Bi₄Sb₄SeS₅Te₆ (space group Pm) | DFT (LDA) (remark: doubtful: it includes the strain energy of another functional's geometry) | energy of mixing from Bi2Sb2S3Te3 and Bi2Sb2Se3Te3 in the R3m structure 3.364 meV/atom